Calculated properties

crystal	system	theory	remark	electric quadrupole coupling constant C_Q of the O-17 nucleus [MHz]	electric-field-gradient (EFG) asymmetry η
a-InGaZnO$_{4}$ at a low density of 5.24 g/cm³	O atom (bonded to 2 In, 1 Ga and 1 Zn; 2.84 Å from the defect) at interstitial H (charge +1; as a hydroxyl; nearest metals Zn at 2.5 Å, Zn at 2.5 Å, In at 2.8 Å, In at 2.8 Å and Ga at 2.9 Å)	r2SCAN	such values missed their lab check; a learned potential made the glass; includes a lasting rearrangement of the glass	2.13	0.34